Calculated properties

* needle-like strontium hafnium selenide (Pnma): r2SCANh cell volume per atom 25.9 Å^3/atom
* LaYIrO5 (C2/m): r2SCAN density 7.25 g/cm3, energy relative to competing phases 45 meV atom⁻¹, cohesive energy 6.38 eV atom⁻¹
* tetragonal NdFeSi (P4/nmm): PBEsol+DMFT at 600 K with a fixed double counting, paramagnetic (remark: 4f levels left out; 4f moments left out) DMFT gap in the paramagnetic phase 0.0 eV, mass enhancement m*/m from DFT+DMFT 1.50, electronic specific heat coefficient γ per formula unit from dynamical mean-field theory 12.6 mJ/(mol K²), DMFT local moment μ<sub>loc</sub> (instantaneous) 1.9 Bohr magnetons, local magnetic moment at long times in dynamical mean-field theory 0.70 Bohr magnetons
* rhombohedral ScTi<sub>3</sub>Mn<sub>8</sub> (R3m): PBEsol shear modulus G 55 GPa, Young's modulus 153 GPa
* triclinic tungstic oxide: r2SCAN magnetization M 0.00 Bohr magnetons per atom
* rhombohedral Ba<sub>3</sub>Nb<sub>2</sub>Mo<sub>2</sub>O<sub>12</sub> (R-3m): PBEsol formation energy -2.70 eV atom⁻¹
* cubic Ta<sub>7</sub>Fe<sub>7</sub>Al<sub>16</sub> (Fm-3m): the learned potential PET-OMATPES, at its own relaxed structure and not DFT's volume V after geometry optimisation with a machine-learned force field 14.41 Å^3/atom, ML-potential energy of formation for structures optimised with the same potential -0.189 eV atom⁻¹, MLIP energy above competing phases (MLIP-relaxed structures) 143 meV atom⁻¹
* monoclinic YMnTe<sub>3</sub> (P2<sub>1</sub>/m): r2SCAN+rVV10 density 6.32 g/cm3, energy relative to competing phases 86 meV atom⁻¹, cohesive energy 4.06 eV atom⁻¹, DOS at E<sub>F</sub> 0.12 per eV per atom
* monoclinic Ca<sub>4</sub>Ga<sub>2</sub>SnN<sub>6</sub> (C2/m): r2SCAN cell volume per atom 14.0 Å^3/atom
* monoclinic Co<sub>2</sub>Al<sub>2</sub>Si<sub>3</sub> (C2/m): r2SCAN magnetization M 0.00 Bohr magnetons per atom
* rhombohedral Ta<sub>5</sub>W<sub>2</sub>Fe<sub>6</sub> (R-3m), double counting: fixed, bands: pbesol, kelvin: 600: PBEsol+DMFT at 600 K with a fixed double counting relative DMFT spectral weight of the magnetic ions at the poorer gap edge (taken as 0 for no gap or a gap set by a wide band) 0.00 %
* rhombohedral ZnGeC (R-3m): r2SCAN calculated band gap 0.00 eV
* triclinic Bi<sub>2</sub>CoO<sub>5</sub> (P1): r2SCAN+U+rVV10 density 8.92 g/cm3, energy relative to competing phases 39 meV atom⁻¹, DOS at E<sub>F</sub> 0.21 per eV per atom
* tetragonal Li<sub>3</sub>Cd<sub>8</sub>VS<sub>12</sub> (P-4): r2SCAN formation energy -0.93 eV atom⁻¹
* tetragonal MoCrRu<sub>4</sub>ZnAl (P4/mmm): PBEsol density 10.01 g/cm3, energy relative to competing phases 61 meV atom⁻¹, DOS at E<sub>F</sub> 0.68 per eV per atom
* pyrochlore calcium pyroantimonate: r2SCAN density 5.22 g/cm3, energy relative to competing phases 26 meV atom⁻¹, cohesive energy 4.95 eV atom⁻¹
* tetragonal CuCdO<sub>2</sub> (P4/mmm): r2SCAN+U magnetization M 0.00 Bohr magnetons per atom
* TiReO4 (C2/m, No. 12): r2SCAN cell volume per atom 10.6 Å^3/atom
* Cs2RbK6P3 (P-3m1, No. 164): LAK magnetization M 0.00 Bohr magnetons per atom
* tetragonal ordered Hg<sub>0.2</sub>Cd<sub>0.8</sub>S (120) surface (I-4): r2SCAN+rVV10 IP 6.13 eV
* tetragonal Au<sub>2</sub>MoO<sub>4</sub>(CO<sub>2</sub>) (I4/mcm): r2SCAN+rVV10 density 6.45 g/cm3, energy relative to competing phases 344 meV atom⁻¹, cohesive energy 4.78 eV atom⁻¹, DOS at E<sub>F</sub> 0.14 per eV per atom
* orthorhombic BaCuN (Pnma), spin-paired calculation: r2SCAN formation energy -0.49 eV atom⁻¹
* triclinic KTiCd<sub>5</sub> (P1): r2SCAN density 6.14 g/cm3, energy relative to competing phases 47 meV atom⁻¹, cohesive energy 1.62 eV atom⁻¹, DOS at E<sub>F</sub> 0.50 per eV per atom
* monoclinic GeSi<sub>2</sub>Se<sub>6</sub> (P2<sub>1</sub>/c): r2SCAN+rVV10 magnetization M 0.00 Bohr magnetons per atom